Within HISS, HfNbZnC (P-3m1) is found to have a calculated band gap of 0.00 eV.
AgCuHgSiTe$_4$ (I$\bar{4}$) was studied in HSEsol, where its calculated band gap equals 0.74 eV.
Ga$_3$Al$_2$P$_4$Sb (R3m) was studied in PBEsol, where its Voigt–Reuss–Hill shear modulus equals 41.12 GPa, its VRH-averaged elastic modulus E equals 104.3 GPa, its C$_{11}$ equals 133.8 GPa, its C$_{12}$ equals 47.71 GPa, its C$_{13}$ equals 39.53 GPa and its C$_{33}$ equals 152.6 GPa.
Within r2SCAN, Ba$_2$PbF$_6$ (Immm) ((010) plane strained biaxially by -0.8%) (remark: without LO-TO splitting) is found to have a highest phonon wavenumber at q = 0 (without LO–TO splitting) of 313 cm^-1.